rev-vdW-DF2 predicts that a film, in (10-10) orientation, of Ta2C (slab thickness of about 11 Å) has an electronic DOS in a window of about ±0.2 eV centered on the Fermi energy of 0.690 states/eV per atom. PBEsol predicts that CdSnSb2 (R3m) has an electronic DOS in a window of about ±0.2 eV centered on the Fermi energy of 0.216 states/eV per atom and a mean Fermi speed of 4.681 10⁵ m/s.